Calculated properties

ωB97X-D3(BJ) predicts that the gas-phase conversion of the N,N'-dimethylacetamidinate complex Ir(Me-amd)(CO) to IrH(Me-amd)(SiHCl2)(CO) by oxidative addition of SiH2Cl2 (Me-amd: N,N'-dimethylacetamidinate) has a Si-H distance (broken bond, in the product) of 2.36 Å, a Si-H Mayer bond order (broken bond, in the product) of 0.13, a Ir-Si distance (new bond in the product) of 2.23 Å, a Ir-Si Mayer bond order (new bond in the product) of 1.14, a Ir-H distance (new bond in the product) of 1.60 Å and a Ir-H Mayer bond order (new bond in the product) of 0.83.

ωB97X-D3(BJ) predicts that the SiH2IN(CH3)2 + HI → SiHI2N(CH3)2 + H2 protolysis transition state in the gas phase (reaction path with spin multiplicity 1) has a Si-H distance (breaking bond) of 1.76 Å, a Si-H Mayer bond order (breaking bond) of 0.34, a H-I distance (breaking bond) of 2.16 Å, a H-I Mayer bond order (breaking bond) of 0.20, a Si-I distance (forming bond) of 2.91 Å and a Si-I Mayer bond order (forming bond) of 0.60.

B3LYP-D4/C-PCM predicts that the third transition state in the aqueous cleavage of the Si-H bond of SiH(NH2)2-H (a cluster model of hydrogen-rich nitride or polysilazane) by HF (3 further explicit waters, etchant at 1 mol/L, associative path; at this point: Si-H breaks and H transfer) has a Si-H distance (bond to the leaving group) of 2.533 Å and a magnitude of the imaginary frequency of 393 cm-1.

B3LYP-D4/C-PCM predicts that the second transition state in the aqueous cleavage of the Si-H bond of Si(SiH3)(OH)2-H (a cluster model of silicon) by HF2⁻ with NH4⁺ (3 further explicit waters, etchant at 1 mol/L, its parts already together, associative path; at this point: Si-H breaks and 2 H transfers) has a Si-H distance (bond to the leaving group) of 1.779 Å and a magnitude of the imaginary frequency of 979 cm-1.